compound, symmetry, system, method, remark, ionization potential (IP) [eV]
Sn4OF6 (001) surface, P212121, 8.0 Å film, HSE06 hybrid DFT, -, 6.45
In4GaAs2Sb3 (100) surface, Imm2, 8.9 Å film, r2SCAN+D3(BJ), -, 4.82
La2RhSn4 (110) surface, Amm2, 6.5 Å film, HSE06 hybrid DFT, -, 3.77
Pd2Se3, Cmcm, "2D form, 3 layers", revTPSS, -, 4.73
Hg3ZnSe4 (100) surface, I-42m, 9.0 Å film, HSE06 hybrid DFT, -, 6.53
Ca2AsH (001) surface, P4/nmm, 8.1 Å film, DFT-LDA, -, 3.18
In2SiS2Se, P-1, "sheet, 2 layers", rVV10, -, 4.88
V2CdBr6, C2/m, "2D form, 1 layer", HSE06+D3, not the ground state, 6.50
MgBrAt, C2/m, "2D form, 1 layer", HSEsol, -, 6.37
MgTl2Cl4, C2/m, "(001) surface, 15.1 Å film", DFT (PBEsol), -, 6.09
Sb4Se3Te3, -, 2D form, DFT-LDA, doubtful, 5.44
Cd4S3Te, Cm, "(010) surface, 4.2 Å film", BLYP, -, 5.66